At the PBEsol on HSE06 geometries level, As on Ga's site in wurtzite GaN (space group P63mc) (charge +1, spin 1/2, about C3v symmetry, nucleus: Ga with 4 N at 1.93 to 2.01 Å, 3.86 Å from the atom with the most spin, mean of 6 alike) (remark: this charge is never the stable one) shows an e²qQ/h for ⁶⁹Ga of 17.8 MHz and an integrated spin magnetization in the atom's Voronoi volume of 0.002 electrons. According to r2SCAN on HSE06 geometries, a Co-for-Ga substitution (CoGa) in β-Ga2O3 (space group C2/m) (charge +1, spin 1/2, on the Ga site with 6 O at a mean 2.00 Å, about Cs symmetry, nucleus: Ga with 4 O at 1.82 to 1.90 Å, 3.3 Å from the atom with the most spin) has an e²qQ/h for ⁶⁹Ga of 17.2 MHz and an integrated spin magnetization in the atom's Voronoi volume of 0.002 electrons.